low-density amorphous InGaZnO4 (5.53 g/cm³), O atom (bonded to 3 In and 1 Ga at 1.78 to 2.43 Å), defect-free quenched configuration #3 by r2SCAN (remark: such values missed their lab check; a learned potential made the glass) => ¹⁷O quadrupolar coupling constant C_Q -3.46 MHz, EFG asymmetry parameter η 0.04
In-Ga-Zn oxide (amorphous, 2:3:1 metal atomic ratio), O atom (bonded to 1 In and 2 Ga; 3.67 Å from the defect) at interstitial H (charge -1; as a hydroxyl; nearest metals Ga at 2.4 Å, In at 2.6 Å, Ga at 2.6 Å, In at 3.0 Å and Zn at 3.1 Å) by HSE06 on r2SCAN geometries (remark: such values missed their lab check; a learned potential made the glass; metals trap two of the electrons, and in HSE06 such forms are almost never as stable as charge +1) => ¹⁷O quadrupolar coupling constant C_Q 5.70 MHz
In-Ga-Zn oxide (amorphous, 5:1:3 metal atomic ratio), O atom (bonded to 1 In and 2 Ga; 1.65 Å from the defect) at interstitial H (charge -1; as a hydroxyl; nearest metals Ga at 2.4 Å, In at 2.4 Å, In at 2.7 Å, Ga at 2.9 Å and In at 2.9 Å) by HSE06 on r2SCAN geometries (remark: such values missed their lab check; a learned potential made the glass; the structure isn't a minimum in HSE06; metals trap two of the electrons, and in HSE06 such forms are almost never as stable as charge +1; includes a lasting rearrangement of the glass) => ¹⁷O quadrupolar coupling constant C_Q 5.09 MHz
amorphous ternary oxide containing indium and zinc in a mole ratio of 1 to 3, O atom (bonded to 2 In and 2 Zn; 3.48 Å from the defect) at an O vacancy holding one H (charge -1; as H on metal; the missing O was bonded to 2 In and 2 Zn; nearest metals Zn at 1.8 Å, In at 2.0 Å, In at 2.3 Å, Zn at 2.4 Å and Zn at 3.3 Å) by r2SCAN (remark: such values missed their lab check; a learned potential made the glass; it may ionize in a larger cell; metals trap two of the electrons, and in HSE06 such forms are almost never as stable as charge +1) => ¹⁷O quadrupolar coupling constant C_Q -3.48 MHz, EFG asymmetry parameter η 0.81
In-Ga-Zn oxide (amorphous, 1:3:2 metal atomic ratio), O atom (bonded to 1 In and 2 Ga; to 2 Ga and 1 Zn without the defect; 2.91 Å from the defect) at an O vacancy holding one H (charge +1; as H on metal; the missing O was bonded to 2 Ga and 1 Zn; nearest metals Ga at 2.0 Å, Ga at 2.0 Å, Zn at 2.9 Å, Ga at 3.2 Å and Ga at 3.3 Å) by r2SCAN (remark: such values missed their lab check; a learned potential made the glass) => ¹⁷O quadrupolar coupling constant C_Q 5.30 MHz, EFG asymmetry parameter η 0.68
amorphous In-Ga oxide (In:Ga = 1:2), O atom (bonded to 2 In and 1 Ga; 3.62 Å from the defect) at interstitial H (charge -1; as a hydroxyl; nearest metals In at 2.6 Å, In at 2.8 Å, Ga at 2.9 Å, Ga at 3.0 Å and Ga at 3.4 Å) by r2SCAN (remark: such values missed their lab check; a learned potential made the glass; metals trap two of the electrons, and in HSE06 such forms are almost never as stable as charge +1) => ¹⁷O quadrupolar coupling constant C_Q 4.98 MHz, EFG asymmetry parameter η 0.16
In-Ga-Zn oxide (amorphous, 2:1:2 metal atomic ratio), O atom (bonded to 2 In and 1 Zn at 1.88 to 2.15 Å), defect-free quenched configuration #1 by r2SCAN (remark: such values missed their lab check; a learned potential made the glass) => ¹⁷O quadrupolar coupling constant C_Q 5.72 MHz, EFG asymmetry parameter η 0.48
In-Ga-Zn oxide (amorphous, 3:1:1 metal atomic ratio), O atom (bonded to 3 In and 1 Ga; 3.29 Å from the defect) at an O vacancy holding two H (charge +2; as one H on metal and a hydroxyl; the missing O was bonded to 2 In and 2 Zn; nearest metals In at 2.0 Å, Zn at 2.2 Å, In at 2.4 Å, Zn at 2.7 Å and Zn at 3.1 Å) by LAK on r2SCAN geometries (remark: such values missed their lab check; a learned potential made the glass) => ¹⁷O quadrupolar coupling constant C_Q -1.19 MHz
In-Ga-Zn oxide (amorphous, 2:1:1 metal atomic ratio), O atom (bonded to 2 In and 2 Ga; 2.60 Å from the defect) at an O vacancy (charge 0; the missing O was bonded to 2 Ga and 1 Zn; nearest metals Zn at 1.5 Å, Ga at 1.6 Å, Ga at 2.3 Å, Ga at 2.5 Å and Ga at 3.4 Å) by LAK on r2SCAN geometries (remark: such values missed their lab check; a learned potential made the glass) => ¹⁷O quadrupolar coupling constant C_Q -2.01 MHz
In-Ga-Zn oxide (amorphous, 1:1:4 metal atomic ratio), O atom (bonded to 1 In and 3 Zn at 2.00 to 2.23 Å), defect-free quenched configuration #1 by r2SCAN (remark: such values missed their lab check; a learned potential made the glass) => ¹⁷O quadrupolar coupling constant C_Q 3.49 MHz, EFG asymmetry parameter η 0.34
amorphous-phase In2O3, O atom (bonded to 3 In; 2.93 Å from the defect) at interstitial H (charge +1; as a hydroxyl; nearest metals In at 2.5 Å, In at 2.5 Å, In at 2.7 Å, In at 2.8 Å and In at 2.9 Å) by r2SCAN (remark: such values missed their lab check; a learned potential made the glass) => ¹⁷O quadrupolar coupling constant C_Q 4.99 MHz, EFG asymmetry parameter η 0.43
In-Ga-Zn oxide (amorphous, 1:3:6 metal atomic ratio), O atom (bonded to 2 In and 2 Zn at 1.93 to 2.26 Å), defect-free quenched configuration #3 by HSE06 on r2SCAN geometries (remark: such values missed their lab check; a learned potential made the glass) => ¹⁷O quadrupolar coupling constant C_Q -2.94 MHz
amorphous ternary oxide containing indium and zinc in a mole ratio of 1 to 2, O atom (bonded to 1 In and 3 Zn at 1.94 to 2.10 Å), defect-free quenched configuration #2 by r2SCAN (remark: such values missed their lab check; a learned potential made the glass) => ¹⁷O quadrupolar coupling constant C_Q 2.14 MHz, EFG asymmetry parameter η 0.64
In-Ga-Zn oxide (amorphous, 3:1:2 metal atomic ratio), O atom (bonded to 2 In and 1 Zn at 1.86 to 2.12 Å), defect-free quenched configuration #3 by HSE06 on r2SCAN geometries (remark: such values missed their lab check; a learned potential made the glass) => ¹⁷O quadrupolar coupling constant C_Q 4.21 MHz
In-Ga-Zn oxide (amorphous, 1:1:2 metal atomic ratio), O atom (bonded to 1 In, 1 Ga and 2 Zn at 1.90 to 2.30 Å), defect-free quenched configuration #6 by r2SCAN with semicore states (remark: such values missed their lab check; a learned potential made the glass) => ¹⁷O quadrupolar coupling constant C_Q 4.05 MHz
In-Ga-Zn oxide (amorphous, 4:1:1 metal atomic ratio), O atom (bonded to 1 In, 1 Ga and 2 Zn; 2.50 Å from the defect) at interstitial H (charge +1; as a hydroxyl; nearest metals Ga at 2.5 Å, In at 2.5 Å, In at 2.5 Å, Zn at 2.7 Å and In at 3.3 Å) by LAK on r2SCAN geometries (remark: such values missed their lab check; a learned potential made the glass; the sign means little, as η is near 1) => ¹⁷O quadrupolar coupling constant C_Q 2.87 MHz
amorphous ternary oxide containing indium and gallium in a mole ratio of 2 to 1, O atom (bonded to 3 In and 1 Ga at 1.93 to 2.29 Å) (the higher in coupling of 2 such), defect-free quenched configuration #2 by LAK on r2SCAN geometries (remark: such values missed their lab check; a learned potential made the glass) => ¹⁷O quadrupolar coupling constant C_Q 1.84 MHz
amorphous In-Ga-Zn oxide (In:Ga:Zn = 5:1:6), O atom (bonded to 2 In, 1 Ga and 1 Zn; 3.35 Å from the defect) at an O vacancy (charge 0; the missing O was bonded to 1 In, 1 Ga and 1 Zn; nearest metals Zn at 1.5 Å, Ga at 1.7 Å, In at 2.7 Å, Zn at 3.2 Å and Zn at 3.4 Å) by LAK on r2SCAN geometries (remark: such values missed their lab check; a learned potential made the glass; it may ionize in a larger cell) => ¹⁷O quadrupolar coupling constant C_Q 2.00 MHz
amorphous Ga2O3, O atom (bonded to 3 Ga; 3.81 Å from the defect) at an O vacancy (charge +2; the missing O was bonded to 3 Ga; nearest metals Ga at 1.9 Å, Ga at 2.1 Å, Ga at 2.3 Å, Ga at 3.0 Å and Ga at 3.1 Å) by HSE06 on r2SCAN geometries (remark: such values missed their lab check; a learned potential made the glass; includes a lasting rearrangement of the glass) => ¹⁷O quadrupolar coupling constant C_Q 5.49 MHz
amorphous ternary oxide containing gallium and zinc in a mole ratio of 1 to 1, O atom (bonded to 2 Ga and 1 Zn; 3.46 Å from the defect) at interstitial H (charge -1; as a hydroxyl; nearest metals Ga at 2.4 Å, Ga at 2.5 Å, Zn at 2.5 Å, Ga at 2.7 Å and Ga at 2.9 Å) by LAK on r2SCAN geometries (remark: such values missed their lab check; a learned potential made the glass; metals trap two of the electrons, and in HSE06 such forms are almost never as stable as charge +1; includes a lasting rearrangement of the glass) => ¹⁷O quadrupolar coupling constant C_Q 3.83 MHz
In-Ga-Zn oxide (amorphous, 2:2:1 metal atomic ratio), O atom (bonded to 1 In and 2 Ga; 2.60 Å from the defect) at interstitial H (charge -1; as H on metal; nearest metals Ga at 1.5 Å, Ga at 2.5 Å, In at 2.6 Å, In at 3.0 Å and In at 3.1 Å) by r2SCAN (remark: such values missed their lab check; a learned potential made the glass; usually not the lowest form at this charge; includes a lasting rearrangement of the glass) => ¹⁷O quadrupolar coupling constant C_Q 4.69 MHz, EFG asymmetry parameter η 0.34